| Formula | Space group | System | Method | Remark | Result |
|---|---|---|---|---|---|
| ordered ZnSe0.125Te0.875 | P-42m | - | PET-MAD-S 1.6 (machine-learned potential) | doubtful | mean lattice thermal conductivity at 300 K 17.93 W/(m K); lattice thermal conductivity across the c axis at 300 K 17.50 W/(m K); lattice thermal conductivity along the c axis at 300 K 18.79 W/(m K); mean lattice thermal conductivity at 300 K with a single isotope of each element 18.60 W/(m K) |
| WC-type ZrS | - | biaxial ε∥ = -2%, (10-10) plane | HISS | doubtful | calculated smallest direct gap 0.541 eV |
| WNi2 | P6/mmm | - | DFT-HSE06 | - | elastic Debye temperature 396.0 K |
| Zr3Cu2 | I4/mmm | - | HSE12s | - | volume 18.8 Å³ per atom |
| A15 V3Sb | Pm-3n | - | DFT-HSE06 | - | lowest optical phonon at the zone centre (negative if imaginary) -54.33 cm⁻¹ |
| MoSi2-type Au2Al | - | biaxial ε∥ = +3%, (110) plane | PET-OMAD-S (machine-learned potential) | - | volume 16.4 Å³ per atom |
| SrTlGaP2 | C2/m | - | DFT-PBEsol | doubtful: it relaxed to a cell whose proportions differ from the given one's by over 8% | highest zone-centre vibration of the computed cell 309.1 cm⁻¹; energy of mixing from SrGa2P2 and SrTl2P2 in the R-3m structure -3.284 meV/atom |
| La2CuGeAl6 | P4mm | - | HISS | - | volume 20.1 Å³ per atom |